Simulation summary

Nb3VO8 (Pm) by DFT-PBEsol → DOS near E_F (about ±0.4 eV) 0.510 states/eV per atom, electron spin polarization in an energy window around E_F 7.07 %, maximum site-projected spin moment 1.440 μB
Hf3Ta4NbC8 (Cm) by HSE12 → DOS near E_F (about ±0.4 eV) 0.219 states/eV per atom